Relaxed structures from a DFT study of these cases:
- a Si dangling bond (backed by two Si and one O) with added O near the interface of HfSiO4 on Si(001)
- a Si dangling bond (backed by two Si and one O) near the interface of HfSiO4 on Si(001)

They can include metastable forms and reference structures, such as a clean host or a free molecule. Learned potentials proposed many of the starting structures, and made any amorphous part.

A periodic cell (H3Hf19O89Si123, charge -1), relaxed in r2SCAN:
234
Lattice="10.8885 0 0 0 10.8885 0 -1.2979 0.0441 32.6726" pbc="T T T"
O 1.241 3.854 -0.003
O 9.224 1.4 0.141
O 3.633 6.769 0.098
Si 2.418 2.787 0.427
Si 0.289 5.141 0.398
Si 4.878 5.729 0.394
Si 5.631 10.155 0.493
Si 8.087 2.485 0.605
Si 7.467 8.601 0.623
Si 10.316 0.302 0.681
Si 2.559 7.848 0.724
Si 6.497 1.184 1.748
Si 9.37 4.125 1.698
Si 3.885 4.046 1.778
Si 6.496 6.813 1.774
Si 1.153 1.363 1.86
Si 3.854 9.44 1.881
Si 9.205 9.517 1.895
Si 1.123 6.63 2.039
Si 5.209 2.634 3.11
Si 7.936 5.434 3.063
Si 10.679 2.768 3.183
Si 10.594 8.106 3.198
Si 2.483 10.845 3.181
Si 2.55 5.317 3.311
Si 5.163 8.072 3.275
Si 7.873 10.866 3.271
Si 3.826 1.336 4.54
Si 9.295 1.375 4.537
Si 6.593 4.031 4.459
Si 9.222 6.767 4.547
Si 1.112 9.476 4.532
Si 1.117 4.03 4.636
Si 6.521 9.479 4.608
Si 3.85 6.731 4.653
Si 7.932 2.717 5.899
Si 5.253 5.366 5.919
Si 10.616 5.43 5.92
Si 2.461 8.134 5.936
Si 7.894 8.121 5.947
Si 5.166 10.867 5.933
Si 10.646 10.866 5.887
Si 2.473 2.656 5.957
Si 1.102 1.305 7.312
Si 6.557 1.35 7.259
Si 3.851 4.042 7.278
Si 9.271 4.068 7.301
Si 1.085 6.789 7.285
Si 6.556 6.752 7.324
Si 3.813 9.506 7.31
Si 9.28 9.509 7.259
Si 5.209 2.701 8.641
Si 2.474 5.426 8.614
Si -0.261 8.159 8.641
Si 7.911 10.866 8.616
Si -0.257 2.696 8.659
Si 7.924 5.414 8.694
Si 5.18 8.136 8.666
Si 2.459 10.856 8.691
Si 9.239 1.336 10.005
Si 3.853 1.358 10.007
Si 1.131 4.076 9.996
Si 6.536 4.056 10.044
Si 3.796 6.781 10.023
Si 9.28 6.813 10.025
Si 1.087 9.489 10.04
Si 6.566 9.513 10.01
Si 2.522 2.748 11.362
Si 7.875 2.67 11.402
Si 5.169 5.441 11.389
Si -0.224 5.453 11.352
Si 2.446 8.134 11.415
Si 7.912 8.159 11.402
Si -0.292 10.864 11.36
Si 5.21 10.889 11.367
Si 1.124 1.358 12.617
Si 9.269 4.09 12.649
Si 3.851 9.531 12.707
Si 6.508 1.329 12.83
Si 3.853 4.098 12.812
Si 1.092 6.776 12.81
Si 6.515 6.808 12.754
Si 9.252 9.532 12.785
Si -0.21 2.736 13.924
Si 2.465 0.026 13.993
Si 7.882 5.385 14.033
Si -0.298 8.15 14.149
Si 5.185 8.225 14.138
Si 5.178 2.727 14.227
Si 2.495 5.457 14.197
Si 7.868 10.843 14.198
Si 9.329 1.432 15.29
Si 1.069 4.031 15.412
Si 9.107 6.813 15.43
Si 1.17 9.548 15.383
Si 3.684 1.376 15.498
Si 6.626 4.064 15.565
Si 3.869 6.863 15.56
Si 6.533 9.488 15.68
Si -0.114 0.173 16.592
Si -0.473 5.305 16.593
Si 5.647 5.864 16.71
Si 8.379 2.961 16.795
Si 2.744 8.533 16.833
Si 4.909 10.792 16.825
Si 2.018 2.438 16.882
Si 7.338 7.544 16.887
O 9.387 4.195 17.241
O 0.917 1.254 17.342
O 3.858 9.648 17.515
H 10.012 10.315 17.623
O 0.331 6.183 17.695
O 5.359 0.826 18.112
O 8.217 2.058 18.113
H 5.282 5.499 18.101
O 2.048 8.249 18.286
O 2.35 2.993 18.364
O 7.639 7.561 18.499
Hf 0.568 7.21 19.323
O 3.143 0.684 19.613
Si 4.776 1.041 19.604
O 9.902 8.614 19.791
O -0.33 0.499 19.853
Hf 3.184 9.47 19.942
Hf 8.828 1.771 19.986
Hf 1.508 2.143 20.009
O 9.798 5.936 20.02
O 4.15 7.784 20.058
O 5.076 2.504 20.197
O -0.118 3.316 20.172
O 7.483 0.453 20.325
O 4.315 5.109 20.252
O 1.936 6.324 20.353
Hf 8.22 7.343 20.387
O 1.256 9.266 20.356
O 8.317 3.691 20.462
Si -0.243 9.892 20.533
O 5.184 10.594 20.498
Si 9.706 4.443 20.742
Si 3.516 6.441 20.746
Si 4.243 3.675 21
O 2.701 3.223 21.092
O 7.576 9.049 21.283
Si 6.603 10.423 21.473
O 7.017 6.295 21.663
O 1.384 1 21.896
O 9.325 1.716 22.131
O 3.152 9.806 22.077
O -0.63 9.962 22.097
O 9.951 4.795 22.316
O 3.642 6.675 22.32
O 9.276 7.419 22.343
O 4.917 3.929 22.479
O 5.723 9.315 22.638
Si 2.661 0.353 22.737
O 6.913 0.629 22.681
O 3.851 1.392 22.902
Si 8.019 1.726 23.158
Si 9.647 6.106 23.234
Hf 7.339 8.072 23.219
Hf -0.189 0.449 23.358
O 7.32 3.163 23.392
Hf 6.53 5.102 23.354
Hf 4.127 8.268 23.4
O 5.73 7.042 23.944
O 1.837 0.082 24.119
O 8.232 5.969 24.059
O 2.104 8.043 24.096
Hf 4.623 2.711 24.189
O 0.013 6.296 24.2
O 8.909 1.069 24.391
O 7.881 9.226 24.643
Si 1.315 6.889 24.94
O 5.679 1.315 25.036
O -0.237 10.101 25.003
O 5.615 4.449 25.139
O 3.951 9.369 25.2
O 3.035 3.142 25.252
O 2.341 5.675 25.255
Hf 1.721 9.531 25.8
Hf 8.858 10.382 25.861
Si 2.513 4.361 26.192
O 0.925 7.766 26.243
Si 5.884 1.167 26.614
Si 4.464 9.429 26.748
O 7.4 0.675 26.948
O 1.082 4.083 26.921
O -1.064 1.193 27.073
O 5.618 8.352 27.079
Hf 5.71 4.522 27.22
O 4.918 10.912 27.179
O 5.667 2.592 27.282
O 1.23 10.812 27.255
O 3.592 4.639 27.382
O 8.906 9.155 27.402
O 3.079 9.201 27.536
O 7.626 4.787 27.727
Si 0.186 0.81 28.01
O 5.106 6.233 28.528
Si 5.688 7.746 28.616
Hf 8.349 1.085 28.73
Hf 0.611 4.04 28.784
O 0.968 1.977 28.867
O 9.515 3.201 28.89
Si 8.373 8.866 28.899
Si 8.639 4.607 28.975
O -0.923 5.599 29.012
O 7.268 7.681 28.994
O -0.714 0.176 29.233
O 3.495 0.998 29.544
O 5.291 3.924 29.495
O 1.602 5.742 29.548
O 7.736 10.24 29.462
Hf 3.637 5.089 29.641
O 4.775 8.631 29.579
O 2.462 3.442 29.735
O 7.117 2.085 29.814
O 9.669 8.398 29.811
Hf 3.176 9.866 29.756
O 1.491 8.599 29.887
Si 2.206 1.772 30.166
O 7.729 4.568 30.33
Hf 0.158 6.955 30.311
Si 6.527 3.446 30.419
O 1.522 0.233 30.567
Hf 0.037 9.902 30.75
O 4.008 5.399 31.542
O -0.942 6.018 31.687
O 3.792 10.091 31.657
O 1.858 2.281 31.766
H 6.587 8.264 31.919
O 6.098 3.222 31.962
O -1.19 10.667 32.025
O 0.368 8.323 32.097

A periodic cell (H3Hf19O89Si123, charge +1), relaxed in r2SCAN:
234
Lattice="10.8885 0 0 0 10.8885 0 -1.2979 0.0441 32.6726" pbc="T T T"
O 1.262 3.833 0.025
O 3.661 6.759 0.137
O 9.244 1.387 0.163
Si 2.444 2.763 0.416
Si 0.311 5.126 0.383
Si 4.903 5.712 0.38
Si 5.644 10.141 0.471
Si 8.106 2.478 0.599
Si 7.486 8.589 0.608
Si 10.34 0.289 0.687
Si 2.572 7.84 0.713
Si 6.515 1.166 1.743
Si 9.398 4.111 1.707
Si 3.91 4.026 1.776
Si 6.524 6.795 1.766
Si 1.181 1.35 1.872
Si 3.875 9.428 1.881
Si 9.22 9.498 1.895
Si 1.136 6.616 2.039
Si 5.232 2.611 3.107
Si 7.956 5.417 3.059
Si 10.703 2.751 3.185
Si 10.613 8.091 3.196
Si 2.509 10.825 3.185
Si 2.567 5.29 3.297
Si 5.187 8.049 3.263
Si 7.895 10.852 3.265
Si 3.838 1.329 4.541
Si 9.299 1.37 4.533
Si 6.601 4.024 4.45
Si 9.23 6.759 4.542
Si 1.118 9.473 4.53
Si 1.128 4.027 4.637
Si 3.852 6.728 4.636
Si 6.527 9.475 4.595
Si 7.939 2.708 5.898
Si 5.26 5.351 5.909
Si 10.626 5.422 5.919
Si 2.471 8.124 5.933
Si 7.905 8.111 5.938
Si -0.235 10.858 5.886
Si 5.179 10.852 5.931
Si 2.487 2.646 5.956
Si 9.271 9.513 7.247
Si 1.095 1.311 7.3
Si 6.553 1.353 7.251
Si 3.847 4.05 7.268
Si 9.264 4.072 7.289
Si 1.08 6.795 7.276
Si 6.544 6.76 7.302
Si 3.808 9.509 7.301
Si 5.208 2.699 8.637
Si 2.475 5.427 8.613
Si -0.264 8.158 8.637
Si 7.908 10.863 8.614
Si -0.259 2.695 8.655
Si 7.918 5.414 8.683
Si 5.178 8.135 8.663
Si 2.458 10.855 8.685
Si 9.223 1.348 9.993
Si 3.836 1.37 9.994
Si 1.115 4.087 9.982
Si 6.521 4.073 10.029
Si 3.781 6.797 10.013
Si 9.258 6.824 10.009
Si 1.072 9.502 10.025
Si 6.548 9.525 9.998
Si -0.239 5.457 11.345
Si 7.864 2.678 11.396
Si 2.509 2.756 11.361
Si 5.157 5.449 11.388
Si 2.434 8.145 11.413
Si 7.896 8.165 11.398
Si -0.305 10.869 11.358
Si 5.193 10.897 11.365
Si 1.103 1.371 12.605
Si 9.246 4.107 12.637
Si 6.491 6.827 12.746
Si 3.83 9.547 12.701
Si 6.486 1.347 12.815
Si 3.833 4.113 12.8
Si 1.071 6.787 12.793
Si 9.229 9.543 12.77
Si -0.231 2.745 13.931
Si 2.443 0.04 14.003
Si 7.864 5.394 14.039
Si -0.318 8.156 14.142
Si 5.163 8.234 14.144
Si 5.16 2.743 14.227
Si 2.478 5.47 14.193
Si 7.845 10.852 14.186
Si 9.3 1.434 15.276
Si 1.058 4.041 15.398
Si 9.088 6.826 15.418
Si 1.142 9.549 15.368
Si 3.669 1.398 15.488
Si 6.606 4.076 15.563
Si 3.844 6.873 15.558
Si 6.521 9.499 15.665
Si -0.15 0.166 16.582
Si -0.484 5.317 16.603
Si 5.621 5.87 16.716
Si 8.365 2.958 16.808
Si 2.716 8.548 16.841
Si 4.893 10.805 16.825
Si 1.991 2.439 16.894
Si 7.322 7.55 16.899
O 9.375 4.197 17.218
O 0.894 1.248 17.283
O 3.842 9.658 17.459
H 9.981 10.32 17.623
O 0.315 6.202 17.684
O 5.348 0.823 18.112
O 8.214 2.054 18.115
H 5.25 5.498 18.103
O 2.011 8.271 18.274
O 2.315 2.983 18.37
O 7.632 7.573 18.495
Hf 0.563 7.223 19.335
O 3.135 0.686 19.613
Si 4.769 1.047 19.61
O 9.895 8.625 19.792
O -0.327 0.502 19.86
Hf 8.825 1.769 20.009
O 9.794 5.94 20.014
O 4.139 7.797 20.017
Hf 3.183 9.491 20.034
Hf 1.507 2.156 20.063
O 5.07 2.514 20.187
O -0.119 3.322 20.182
O 4.324 5.119 20.24
O 7.47 0.459 20.332
O 1.94 6.326 20.336
Hf 8.218 7.349 20.401
O 1.247 9.254 20.382
O 8.315 3.694 20.455
Si -0.251 9.896 20.548
O 5.172 10.604 20.512
Si 9.701 4.451 20.745
Si 3.522 6.454 20.726
Si 4.255 3.692 21.001
O 2.711 3.246 21.106
O 7.574 9.055 21.289
Si 6.598 10.425 21.487
O 7.021 6.299 21.662
O 1.389 1.008 21.916
O 9.318 1.718 22.137
O 3.147 9.817 22.111
O -0.637 9.973 22.109
O 9.944 4.801 22.316
O 3.649 6.705 22.296
O 9.281 7.425 22.337
O 4.932 3.942 22.476
O 5.717 9.312 22.644
O 6.911 0.627 22.693
Si 2.663 0.37 22.772
O 3.86 1.4 22.902
Si 8.017 1.723 23.172
Si 9.654 6.114 23.236
Hf 7.344 8.074 23.229
Hf -0.192 0.45 23.38
O 7.316 3.16 23.404
Hf 6.543 5.103 23.359
Hf 4.14 8.256 23.429
O 5.735 7.037 23.954
O 1.836 0.1 24.148
O 8.238 5.986 24.059
O 2.114 8.043 24.108
Hf 4.642 2.715 24.188
O 0.023 6.3 24.197
O 8.911 1.067 24.401
O 7.877 9.228 24.651
Si 1.324 6.883 24.946
O 5.683 1.315 25.044
O -0.234 10.093 25.013
O 5.625 4.454 25.141
O 3.951 9.375 25.215
O 3.054 3.139 25.252
O 2.355 5.671 25.255
Hf 1.721 9.522 25.813
Hf 8.859 10.375 25.872
Si 2.525 4.354 26.188
O 0.936 7.755 26.255
Si 5.888 1.169 26.621
Si 4.476 9.435 26.757
O 1.091 4.075 26.912
O 7.4 0.663 26.955
O -1.063 1.183 27.08
O 5.63 8.361 27.093
Hf 5.723 4.525 27.211
O 4.916 10.92 27.191
O 5.692 2.595 27.293
O 1.215 10.768 27.296
O 3.599 4.627 27.388
O 8.907 9.151 27.415
O 3.095 9.198 27.553
O 7.633 4.792 27.728
Si 0.18 0.801 28.021
O 5.111 6.228 28.523
Si 5.691 7.742 28.624
Hf 8.342 1.083 28.734
Hf 0.617 4.03 28.77
O 0.979 1.969 28.858
O 9.522 3.201 28.89
Si 8.368 8.864 28.908
Si 8.646 4.607 28.972
O -0.915 5.6 29.006
O 7.268 7.675 29.013
O -0.723 0.194 29.259
O 3.511 0.986 29.537
O 5.298 3.919 29.507
O 1.611 5.734 29.539
O 7.735 10.238 29.476
Hf 3.645 5.078 29.62
O 4.774 8.616 29.596
O 2.465 3.433 29.742
Hf 3.177 9.856 29.723
O 7.129 2.08 29.845
O 9.669 8.396 29.818
O 1.486 8.588 29.875
Si 2.219 1.76 30.147
O 7.742 4.571 30.334
Hf 0.165 6.948 30.278
Si 6.54 3.45 30.423
O 1.533 0.223 30.551
Hf 0.047 9.894 30.734
O 4.02 5.392 31.535
O -0.917 6.005 31.686
O 3.786 10.08 31.654
O 1.881 2.254 31.768
H 6.612 8.25 31.908
O 6.118 3.233 31.977
O 0.389 8.309 32.093
O -1.153 10.645 32.053

A periodic cell (H3Hf19O89Si123, net moment 1 μB), relaxed in r2SCAN:
234
Lattice="10.8885 0 0 0 10.8885 0 -1.2979 0.0441 32.6726" pbc="T T T"
O 1.246 3.829 0.006
O 9.23 1.379 0.148
O 3.643 6.75 0.113
Si 2.426 2.761 0.417
Si 0.295 5.119 0.387
Si 4.886 5.706 0.383
Si 5.633 10.134 0.478
Si 8.092 2.468 0.598
Si 7.473 8.581 0.611
Si 10.323 0.281 0.68
Si 2.562 7.83 0.715
Si 6.501 1.16 1.741
Si 9.379 4.103 1.698
Si 3.893 4.021 1.772
Si 6.505 6.79 1.765
Si 1.163 1.342 1.86
Si 3.86 9.419 1.877
Si 9.208 9.493 1.891
Si 1.125 6.609 2.035
Si 5.216 2.608 3.104
Si 7.942 5.411 3.057
Si 10.686 2.745 3.179
Si 10.599 8.084 3.193
Si 2.491 10.821 3.179
Si 2.555 5.289 3.3
Si 5.171 8.046 3.265
Si 7.88 10.845 3.264
Si 3.827 1.318 4.536
Si 9.292 1.358 4.53
Si 6.593 4.013 4.45
Si 9.221 6.748 4.54
Si 1.11 9.46 4.527
Si 1.119 4.014 4.632
Si 3.847 6.714 4.64
Si 6.52 9.462 4.598
Si 7.931 2.698 5.895
Si 5.252 5.344 5.911
Si 10.617 5.411 5.916
Si 2.462 8.114 5.931
Si 7.895 8.101 5.939
Si 5.168 10.845 5.928
Si 10.645 10.848 5.883
Si 2.475 2.637 5.953
Si 9.271 9.497 7.249
Si 1.094 1.295 7.302
Si 6.551 1.337 7.251
Si 3.844 4.032 7.269
Si 9.263 4.056 7.291
Si 6.545 6.742 7.309
Si 1.078 6.778 7.277
Si 3.806 9.494 7.302
Si 5.204 2.686 8.636
Si 2.47 5.413 8.61
Si -0.267 8.145 8.636
Si 7.905 10.85 8.612
Si -0.263 2.682 8.654
Si 7.916 5.4 8.686
Si 5.175 8.121 8.662
Si 2.454 10.841 8.685
Si 3.84 1.35 9.998
Si 9.226 1.328 9.996
Si 1.119 4.068 9.986
Si 6.524 4.051 10.034
Si 3.784 6.775 10.015
Si 9.264 6.805 10.014
Si 1.075 9.481 10.029
Si 6.552 9.505 10.001
Si -0.236 5.442 11.346
Si 2.511 2.739 11.359
Si 7.864 2.66 11.397
Si 5.158 5.431 11.386
Si 2.435 8.126 11.412
Si 7.899 8.148 11.398
Si -0.303 10.853 11.356
Si 5.197 10.88 11.363
Si 1.109 1.351 12.608
Si 9.252 4.085 12.64
Si 6.498 6.804 12.747
Si 3.836 9.525 12.701
Si 6.492 1.324 12.82
Si 3.838 4.092 12.804
Si 1.077 6.768 12.799
Si 9.236 9.524 12.775
Si -0.225 2.728 13.924
Si 2.449 0.019 13.995
Si 7.868 5.376 14.033
Si -0.313 8.139 14.143
Si 5.169 8.216 14.138
Si 5.164 2.721 14.225
Si 2.482 5.45 14.193
Si 7.852 10.834 14.19
Si 9.31 1.42 15.28
Si 1.059 4.023 15.403
Si 9.092 6.806 15.421
Si 1.152 9.534 15.373
Si 3.672 1.373 15.491
Si 6.612 4.056 15.562
Si 3.852 6.854 15.557
Si 6.522 9.48 15.671
Si -0.136 0.156 16.583
Si -0.483 5.299 16.595
Si 5.63 5.854 16.71
Si 8.369 2.947 16.799
Si 2.726 8.527 16.835
Si 4.897 10.785 16.822
Si 2.001 2.425 16.885
Si 7.326 7.533 16.89
O 9.378 4.184 17.227
O 0.902 1.237 17.309
O 3.846 9.639 17.486
H 9.992 10.304 17.619
O 0.319 6.182 17.685
O 5.349 0.811 18.109
O 8.213 2.042 18.11
H 5.261 5.484 18.099
O 2.026 8.247 18.279
O 2.329 2.974 18.364
O 7.631 7.552 18.494
Hf 0.561 7.203 19.327
O 3.135 0.671 19.61
Si 4.768 1.03 19.604
O 9.893 8.606 19.788
O -0.333 0.486 19.853
Hf 8.823 1.756 19.995
Hf 1.504 2.136 20.034
O 9.792 5.924 20.014
O 4.142 7.776 20.035
Hf 3.178 9.465 19.981
O 5.069 2.494 20.189
O -0.122 3.305 20.175
O 4.316 5.099 20.242
O 7.473 0.442 20.324
O 1.935 6.311 20.341
Hf 8.214 7.332 20.391
O 1.246 9.244 20.366
O 8.312 3.678 20.455
Si -0.252 9.88 20.537
O 5.174 10.584 20.501
Si 9.699 4.433 20.74
Si 3.516 6.433 20.733
Si 4.245 3.669 20.997
O 2.703 3.221 21.096
O 7.57 9.038 21.282
Si 6.596 10.411 21.477
O 7.014 6.283 21.659
O 1.382 0.989 21.902
O 9.318 1.703 22.13
O 3.145 9.796 22.087
O -0.638 9.953 22.099
O 9.943 4.785 22.313
O 3.642 6.674 22.304
O 9.274 7.408 22.336
O 4.921 3.921 22.474
O 5.716 9.301 22.638
Si 2.658 0.345 22.749
O 6.908 0.615 22.683
O 3.851 1.38 22.898
Si 8.015 1.711 23.161
Si 9.646 6.097 23.232
Hf 7.337 8.059 23.221
Hf -0.194 0.435 23.366
O 7.317 3.149 23.393
Hf 6.533 5.087 23.353
Hf 4.129 8.248 23.41
O 5.728 7.026 23.945
O 1.833 0.074 24.128
O 8.231 5.964 24.056
O 2.105 8.028 24.098
Hf 4.626 2.699 24.184
O 0.013 6.286 24.196
O 8.906 1.053 24.392
O 7.875 9.213 24.643
Si 1.316 6.872 24.94
O 5.679 1.305 25.035
O -0.239 10.083 25.005
O 5.615 4.436 25.136
O 3.038 3.125 25.249
O 3.947 9.357 25.204
O 2.343 5.658 25.25
Hf 1.718 9.512 25.803
Hf 8.855 10.363 25.863
Si 2.514 4.343 26.187
O 0.928 7.746 26.246
Si 5.883 1.156 26.613
Si 4.466 9.42 26.749
O 7.395 0.653 26.947
O 1.082 4.065 26.913
O -1.068 1.174 27.073
O 5.622 8.346 27.084
Hf 5.713 4.51 27.212
O 4.91 10.906 27.178
O 5.68 2.58 27.285
O 1.219 10.777 27.271
O 3.592 4.618 27.381
O 8.903 9.138 27.405
O 3.084 9.187 27.543
O 7.625 4.778 27.724
Si 0.178 0.791 28.012
O 5.103 6.218 28.52
Si 5.685 7.731 28.617
Hf 8.34 1.069 28.728
Hf 0.609 4.021 28.774
O 0.968 1.959 28.86
O 9.513 3.188 28.885
Si 8.366 8.85 28.9
Si 8.638 4.593 28.97
O -0.923 5.586 29.006
O 7.263 7.664 29.001
O -0.724 0.17 29.242
O 3.498 0.977 29.536
O 5.29 3.908 29.497
O 1.602 5.724 29.541
O 7.73 10.225 29.465
Hf 3.636 5.07 29.626
O 4.769 8.608 29.586
O 2.459 3.423 29.733
Hf 3.171 9.847 29.735
O 7.118 2.068 29.826
O 9.664 8.383 29.811
O 1.484 8.579 29.877
Si 2.208 1.752 30.153
O 7.731 4.555 30.328
Hf 0.157 6.937 30.291
Si 6.529 3.434 30.417
O 1.522 0.214 30.556
Hf 0.037 9.884 30.739
O 4.01 5.381 31.534
O -0.935 5.998 31.683
O 3.785 10.073 31.652
O 1.866 2.255 31.763
H 6.598 8.242 31.91
O 6.103 3.212 31.966
O -1.178 10.641 32.035
O 0.375 8.302 32.092

A periodic cell (H3Hf19O89Si123, charge -1), relaxed in r2SCAN:
234
Lattice="10.8885 0 0 0 10.8885 0 -1.2979 0.0441 32.6726" pbc="T T T"
O 1.283 3.828 0.047
O 9.255 1.407 0.143
O 3.683 6.779 0.137
Si 0.309 5.107 0.407
Si 4.894 5.708 0.409
Si 8.144 2.512 0.636
Si 2.345 2.676 0.571
Si 7.323 8.824 0.562
Si 5.621 10.634 0.611
Si 10.324 0.305 0.737
Si 2.574 7.855 0.664
Si 9.384 4.165 1.734
Si 6.489 6.92 1.711
Si 3.872 4.037 1.795
Si 3.824 9.564 1.766
Si 9.133 9.564 1.906
Si 6.62 1.339 2
Si 1.056 1.389 2.021
Si 1.122 6.672 2.007
Si 7.93 5.53 3.04
Si 5.208 2.74 3.218
Si 10.571 8.143 3.175
Si 5.137 8.179 3.201
Si 2.471 10.869 3.209
Si 10.622 2.826 3.285
Si 2.544 5.359 3.302
Si 7.936 0.02 3.401
Si 6.602 4.145 4.5
Si 1.093 9.505 4.543
Si 3.82 1.367 4.571
Si 3.846 6.811 4.612
Si 9.225 6.811 4.555
Si 6.499 9.516 4.625
Si 9.306 1.43 4.658
Si 1.121 4.09 4.667
Si -0.218 0.015 5.942
Si 7.908 2.786 5.948
Si 5.243 5.465 5.929
Si 10.61 5.476 5.944
Si 2.449 8.167 5.94
Si 5.158 0.015 5.962
Si 2.47 2.699 5.979
Si 7.885 8.158 5.956
Si 6.542 1.395 7.286
Si 3.854 4.099 7.279
Si 9.272 4.114 7.333
Si 1.084 6.827 7.304
Si 3.803 9.538 7.325
Si 9.274 9.545 7.276
Si 1.118 1.347 7.353
Si 6.556 6.805 7.353
Si 7.906 0.016 8.63
Si 2.47 5.459 8.629
Si -0.258 2.732 8.684
Si 5.198 2.75 8.656
Si 7.919 5.454 8.718
Si -0.265 8.194 8.656
Si 5.175 8.178 8.689
Si 2.467 10.888 8.721
Si 3.858 1.394 10.027
Si 9.238 1.364 10.022
Si 1.134 4.106 10.017
Si 3.795 6.809 10.037
Si 9.282 6.846 10.043
Si 6.565 9.55 10.029
Si 6.536 4.087 10.062
Si 1.086 9.517 10.056
Si 5.211 0.035 11.386
Si 7.872 2.694 11.417
Si 2.521 2.77 11.382
Si -0.226 5.481 11.368
Si 5.164 5.465 11.403
Si 2.444 8.157 11.428
Si 7.912 8.187 11.417
Si -0.295 10.887 11.373
Si 1.126 1.37 12.629
Si 9.271 4.108 12.66
Si 3.851 9.554 12.717
Si 6.511 1.352 12.849
Si 3.855 4.115 12.827
Si 1.094 6.796 12.825
Si 6.517 6.827 12.761
Si 9.256 9.553 12.8
Si -0.204 2.75 13.928
Si 2.458 0.032 14.009
Si 7.875 5.394 14.04
Si 5.191 8.243 14.14
Si 5.175 2.74 14.246
Si 2.493 5.468 14.207
Si -0.296 8.168 14.165
Si 7.873 10.861 14.209
Si 9.341 1.444 15.293
Si 1.078 4.031 15.423
Si 9.108 6.818 15.427
Si 1.174 9.552 15.416
Si 3.68 1.378 15.509
Si 6.628 4.069 15.582
Si 3.88 6.869 15.552
Si 6.543 9.497 15.684
Si -0.114 0.185 16.61
Si -0.473 5.306 16.582
Si 5.648 5.874 16.716
Si 8.391 2.964 16.799
Si 2.768 8.52 16.843
Si 4.915 10.792 16.823
Si 2.025 2.439 16.904
Si 7.344 7.546 16.881
O 9.389 4.205 17.251
O 0.914 1.263 17.371
O 3.882 9.635 17.53
H 9.993 10.335 17.632
O 0.352 6.195 17.66
O 5.358 0.84 18.1
O 8.244 2.036 18.103
H 5.272 5.53 18.111
O 2.126 8.192 18.315
O 2.376 2.976 18.388
O 7.651 7.544 18.491
Hf 0.599 7.168 19.314
O 3.151 0.65 19.63
Si 4.785 1.008 19.6
O 9.946 8.561 19.774
O -0.306 0.443 19.87
Hf 3.214 9.423 19.939
Hf 8.851 1.72 19.97
Hf 1.532 2.094 20.018
O 9.827 5.872 19.98
O -0.115 3.242 20.142
O 5.094 2.455 20.221
O 4.127 7.733 20.245
O 7.507 0.393 20.278
O 4.316 5.063 20.29
O 8.328 3.631 20.443
O 1.917 6.233 20.358
Hf 8.264 7.279 20.358
O 1.286 9.219 20.364
O 5.206 10.532 20.443
Si -0.217 9.835 20.541
Si 9.721 4.383 20.706
Si 3.469 6.346 20.835
Si 4.261 3.622 21.027
O 2.719 3.164 21.116
O 7.69 9.009 21.243
Si 6.644 10.345 21.413
O 7.09 6.226 21.64
O 1.366 0.971 21.941
O 9.309 1.643 22.145
O 3.158 9.788 22.078
O -0.603 9.9 22.11
O 9.98 4.711 22.275
O 9.349 7.352 22.319
O 3.524 6.512 22.419
O 4.948 3.873 22.497
O 5.792 9.202 22.485
O 6.897 0.56 22.633
Si 2.644 0.308 22.771
O 3.825 1.347 22.966
Si 7.982 1.651 23.161
Si 9.728 6.029 23.194
Hf 7.406 8.005 23.167
Hf 4.192 8.216 23.274
Hf -0.242 0.417 23.356
O 7.328 3.104 23.397
Hf 6.575 5.048 23.377
O 5.792 6.966 23.848
O 8.322 5.898 24.042
O 0.194 6.186 24.043
O 1.799 10.887 24.146
Hf 4.615 2.695 24.215
O 2.2 8.075 24.214
O 8.85 0.991 24.405
O 7.876 9.149 24.628
Si 1.389 6.82 24.918
O 4.414 9.356 24.894
O 5.734 1.33 25.047
O 5.569 4.428 25.148
O -0.326 10.086 25.051
O 2.978 3.125 25.217
O 2.516 5.729 25.326
Hf 1.508 9.449 25.732
Hf 8.745 10.313 25.921
O 0.755 7.671 26.148
Si 2.434 4.326 26.16
Si 4.591 9.34 26.47
Si 5.842 1.143 26.636
O 0.858 4.243 26.564
O 7.368 0.675 27.019
O -1.025 0.931 27.096
O 5.638 8.271 27.051
O 3.101 9.008 27.05
O 4.888 10.811 27.075
O 5.526 2.538 27.312
Hf 5.535 4.504 27.262
O 3.329 4.361 27.533
O 8.731 9.071 27.468
O 7.451 4.848 27.643
O 1.247 10.505 27.571
Si 0.267 0.799 28.058
O 1.031 2.16 28.402
Hf 0.346 3.988 28.405
O 4.938 6.156 28.424
O 9.32 3.201 28.625
Si 5.486 7.662 28.584
Hf 8.387 1.051 28.779
Si 8.484 4.628 28.846
O -1.083 5.613 28.835
Si 8.232 8.796 28.99
O 7.022 7.722 29.149
Hf 2.782 9.644 29.075
O -0.571 0.405 29.431
O 3.382 0.573 29.442
O 4.429 8.564 29.416
O 5.359 3.908 29.476
O 1.407 5.228 29.634
O 1.221 8.348 29.56
O 7.808 10.242 29.578
Hf 3.465 4.523 29.836
O 7.148 2.043 29.859
O 9.52 8.292 29.885
Hf 0.047 6.778 30.212
O 7.734 4.549 30.279
O 2.991 2.802 30.44
Si 6.556 3.414 30.436
Hf -0.031 9.793 30.771
O 1.767 10.576 30.82
Si 2.776 1.169 30.908
O 3.966 5.319 31.565
O -1.016 5.915 31.655
O 3.972 0.628 31.938
H 6.486 8.536 31.86
O 6.144 3.231 31.987
O 0.414 8.174 31.971
O 1.611 1.755 32.094
O -1.111 10.582 32.151
